DFT results

Formula, Case, Functional, Remark, Shift of the onset of the O K-edge absorption (relative to the same atom without the defect) [eV], Shift of the centroid of the O K-edge absorption (relative to the same atom without the defect) [eV]
amorphous InGaO_x (In/Ga = 1/5), "O atom (of a hydroxyl; neighbours Ga at 2.10 Å (which has 6 O), In at 2.13 Å (6 O), In at 2.33 Å (5 O); H at 0.980 Å; 0.98 Å from the defect) at interstitial H (charge +1; as a hydroxyl; nearest metals Ga at 2.3 Å, In at 2.4 Å, Ga at 2.5 Å, In at 2.7 Å and Ga at 2.8 Å)", r²SCAN with half a core hole, such values missed their lab check; a learned potential made the glass, 2.26, 1.29